First-principles data

## CeMn2Si2 in No. 139, (1 0 3)-oriented surface, outermost layer Mn, subsurface Si
r²SCAN results
surface energy γ: 1.2 J m-2

## aluminium arsenide, Be-vacancy pair (Be$_{\mathrm{Al}}$–v$_{\mathrm{Al}}$)
HSE results
remark: the host may rearrange around Be_Al–v_Al(0); Be_Al–v_Al can rearrange into a lower defect
ε(0/-2) − E$_v$: 1.04 eV
E$_c$ − ε(0/-2): 1.06 eV

## BaHfN$_2$ in P4/nmm, O at the N position, crystallographic site 2c, frac. coords. [0.25, 0.25, 0.68]
r2SCAN with HSE06 band edges results
ε(+1/0) − E$_v$: 2.28 eV
E$_c$ − ε(+1/0): 0.01 eV

## double perovskite Sr$_2$DyRuO$_6$, (10$\bar{1}$)-oriented surface, O termination above O and O, from the bulk band edges
HSE results
remark: 4f levels left out
E$_{vac}$ − E$_{CBM}$: 3.9 eV

## I-copper tungsten sulfide
r2SCAN+rVV10 with HSE06 band edges results
p-type pinning level above the valence band edge: -0.05 eV
n-type doping limit below the CBM: 0.17 eV

## ZnMnAl$_4$Se$_8$ in P$\bar{4}$, (001)-oriented surface, half a layer of Al termination above 2 Se and MnAl, from the bulk band edges
r2SCAN+rVV10 results
E$_{vac}$ − E$_{CBM}$: 4.7 eV

## Sr$_3$TeS$_2$ in Immm, missing S atom, at the defect's most favorable μ limit
r2SCAN+rVV10 with HSE06 band edges results
remark: further charges may be stable
formation energy with the Fermi level at midgap: -0.55 eV

## Mg$_2$CdZnO$_4$ in I$\bar{4}$2m, F at the O position
r2SCAN with HSE06 band edges results
ε(+1/0) − E$_v$: 2.92 eV
E$_c$ − ε(+1/0): 0.07 eV

## Sr$_3$Ga$_4$O$_9$ in P$\bar{1}$, Ga on the Sr site, Wyckoff position 2i (0.31, 0.21, 0.46)
HSE results
ε(+1/-1) − E$_v$: 3.82 eV
E$_c$ − ε(+1/-1): 0.86 eV

## Gd3ZnO in Pm-3m, (111) surface, ending in O over Gd3Zn
r²SCAN results
work function Φ: 3.5 eV

## Y$_{0.25}$La$_{0.75}$VO$_3$ in P2$_1$/c, statistically disordered mixed crystal
r2SCAN+U results
formation energy: -3.3 eV per atom

## TlDyTe$_2$ in R$\bar{3}$m, (10$\bar{1}$4)-oriented surface, Te termination above TlDy, from the bulk band edges
r2SCAN+rVV10 results
remark: 4f levels left out
ionisation energy: 4.0 eV

## bismuth indate in Pna2$_1$, missing Bi atom, at the defect's most favorable μ limit
r2SCAN with HSE06 band edges results
formation energy with the Fermi level at midgap: 0.61 eV

## BaAuScTe3 in P21/m, (001) surface, ending in Te over Te and Sc, from the bulk band edges
r2SCAN+rVV10 results
E$_{vac}$ − E$_{CBM}$: 4.5 eV

## Ag$_4$HgGe$_2$S$_7$ in Cc, F at the S position, Wyck. 4a, frac. coords. 0.39 0.19 0.61
HSE results
remark: further charges may be stable
ε(+1/-1) − E$_v$: 1.58 eV
E$_c$ − ε(+1/-1): 0.04 eV

## BaPdF$_4$ in I4/mcm, (001)-oriented surface, half a layer of Pd termination above 2 F, from the bulk band edges
HSE results
ionisation energy: 8.3 eV

## wurtzite magnesium telluride, F at the Te position
r2SCAN+rVV10 with HSE06 band edges results
remark: further charges may be stable
zero-phonon line for hole capture in charge state -1: 2.38 eV
d$_{FC}$ (hole capture, initial charge state -1): 0.87 eV
⟨ħω⟩ (h⁺ capture, initial q = -1): 25 meV
lower bound on the Huang–Rhys factor S for hole capture in charge state -1: 34.3
classical NMP hole-capture barrier (initial charge state -1): 0.66 eV
emission peak energy for radiative hole capture in charge state -1: 1.51 eV

## diarsenic triselenide in Pnma, missing As atom, 4c site at fractional coordinates (0.05, 0.25, 0.17), growth optimized for forming this defect
r2SCAN+rVV10 with HSE06 band edges results
remark: The perfect crystal gains by a distortion that a defect or a carrier set off in another calculation, so it is probably unstable at 0 K, and these numbers are for the undistorted form
formation energy with the Fermi level at midgap: 0.64 eV

## h-boron nitride, Be-vacancy pair (Be$_{\mathrm{B}}$–v$_{\mathrm{N}}$)
PBE0 results
ε(+2/0) − E$_v$: 0.45 eV
ε(0/-1) − E$_v$: 4.81 eV
ε(-1/-2) − E$_v$: 5.91 eV

## akimotoite (magnesium metasilicate), small electron polaron
r²SCAN results
remark: no self-trapped carrier was found
self-trapping energy: 0.00 eV

## PaOSeCl in R3m
r2SCAN+rVV10 results
formation energy: -2.6 eV per atom

## zinc-blende SiGe in F$\bar{4}$3m, Sn-O pair (Sn$_{\mathrm{Ge}}$–O$_{\mathrm{i}}$), ordered alloy phase
HSE results
remark: Sn_Ge–O_i(0) can rearrange into a lower defect
net spin magnetic moment m$_s$ at defect charge 0: 0 Bohr magnetons

## ScGaO$_3$ in C2/c, (001)-oriented surface, 3 O termination above Ga
r²SCAN results
surface energy γ: 1.5 J m-2

## CaFe2O4-type strontium yttrate, missing Y atom, crystallographic site 4c, frac. coords. [0.08, 0.25, 0.39]
HSE results
remark: further charges may be stable
emission linewidth at 300 K for electron capture by the -2 charge state: 0.66 eV

## La$_3$Pt$_4$ in R$\bar{3}$, (10$\bar{1}$1)-oriented surface, half a layer of Pt termination above Pt and La
r²SCAN results
isotropic part of the surface stress tensor (positive for tension): 1.3 N/m

## SnTe$_2$S$_6$ in C2/m, (20$\bar{1}$)-oriented surface, 2 S termination above S
r2SCAN+rVV10 results
theoretical surface band gap: 0.88 eV

## ferroelectric orthorhombic zirconium(IV) oxide, Mo at the Zr position
DD-RSH-CAM results
remark: further charges may be stable
ε(+2/+1) − E$_v$: 2.75 eV
E$_c$ − ε(+2/+1): 3.69 eV
ε(+1/0) − E$_v$: 2.92 eV
E$_c$ − ε(+1/0): 3.53 eV
ε(0/-1) − E$_v$: 4.18 eV
E$_c$ − ε(0/-1): 2.26 eV

## GaAl$_3$O$_6$ in R$\bar{3}$, Mg at the Al position, 6c site at fractional coordinates (0, 0, 0.43), growth optimized for forming this defect
r2SCAN with HSE06 band edges results
remark: further charges may be stable
formation energy with the Fermi level at midgap: 0.10 eV

## AgMg$_2$InS$_4$ in I$\bar{4}$2m, neutral missing Mg atom, under magnesium-rich conditions
r²SCAN results
energy of formation with atoms fixed at their unrelaxed positions: 6.08 eV
change in total magnetic moment: 2 Bohr magnetons

## MgO in Fm-3m, Sc on Mg's site next to interstitial H
HSE results
remark: shallow levels aren't counted
max. stable charge state: 2 e
most negative thermodynamically stable charge state: 0 e

## bulk 2H-tungsten(IV) selenide, As hopping between interstitial positions, net charge 0, unpaired electrons: 1
r²SCAN results
migration barrier in the (0 0 1) plane: 0.89 eV
upper bound to the energy barrier for migration in three dimensions: 2.71 eV

## Ba2Sr6Ca3 in R-3m, (10-11) surface, ending in Sr over Ca, Ba, Sr, Sr, Sr, Ca and Sr
r²SCAN results
work function Φ: 2.7 eV